DFT results

amorphous InGaZnO4 of low density (5.53 g/cm³), In atom (with a share of the trapped electrons; neighbours O at 2.10, 2.36, 2.55 and 2.60 Å; nearest metal In at 3.32 Å; 1.81 Å from the defect) at an O vacancy (charge 0; the missing O was bonded to 3 In; nearest metals In at 1.8 Å, In at 2.3 Å, In at 2.3 Å, Ga at 3.6 Å and Zn at 3.6 Å) by HSE06 on r2SCAN geometries (remark: such values missed their lab check, which had only other elements; a learned potential made the glass) → C_Q (e²qQ/h) of ¹¹⁵In -459 MHz, EFG tensor asymmetry 0.38